| compound | symmetry | method | remark | mixing energy relative to WNbS$_2$Te$_2$ and WNbSe$_2$Te$_2$ in the P3m1 structure [meV/atom] |
|---|---|---|---|---|
| WNbSeSTe₂ | P3m1, no. 156 | r²SCAN+rVV10+SOC | doubtful: it includes the strain energy of another functional's geometry | 12.92 |